Calculated properties

r²SCAN+rVV10 with HSE06 band edges run on rhombohedral TeSe₂ (R-3m), dysprosium substituting for tellurium, at the defect's most favorable μ limit finished: E_f(q = +1, EF = E_VBM) = 1.04 eV, E_f(q = 0, EF = E_VBM) = 0.80 eV, E_f(q = -1, EF = E_VBM) = 0.80 eV